DFT results

At the HSE06@PBE level, the (10-10) surface of wurtzite GaP (P63mc) (13.3 Å film) shows an E_vac − E_VBM of 5.64 eV. Experiment gives GaP (F-43m) an ionisation energy of 6.01 eV.
According to HSE06@PBE, a thin film exposing the (110) face of cesium hexabromoplatinate (thickness ≈ 8 Å, indices referred to the ordered cell, I substituted for the outermost Br) has an E_vac − E_VBM of 6.37 eV.
According to r²SCAN, the (010) surface of MgZnO2 (C2/m) (4.5 Å film) has an E_vac − E_VBM of 4.54 eV.
According to r²SCAN, a 2D sheet of GaInS2 (remark: doubtful) has an E_vac − E_VBM of 6.77 eV.
At the PBE+D3(BJ) level, a 2D sheet of HfSSe (P3m1) (3-layer slab) shows an E_vac − E_VBM of 5.70 eV.
At the GGA-PBE level, the (11-20) face of BiNa6Sb (P-6m2) (film thickness 5.4 Å) shows an E_vac − E_VBM of 2.96 eV.
At the GGA-PBE level, the (010) face of GeSb2SnTe5 (Cm) (film thickness 6.2 Å) shows an E_vac − E_VBM of 4.54 eV.
According to AM05, a thin film exposing the (001) face of zirconium germanate (about 10 Å thick, with selenium in place of the outermost oxygen) has an E_vac − E_VBM of 4.72 eV.